Q: What does DFT-r2SCAN give for Al2S2Se (space group Imm2)?
A: The crystallographic density Dx is 2.856 g/cm^3, the average nearest-neighbor distance is 2.303 Å, the length of lattice vector a is 3.699 Å, the lattice parameter b is 11.46 Å, the unit-cell parameter c is 5.405 Å and the mean distance d_avg of the 4 nearest atoms from the Al site is 2.304 Å.